Calculations on CrTc (Pm-3m) with r2SCAN yield a net magnetic moment μ of 0.44 Bohr magnetons per atom.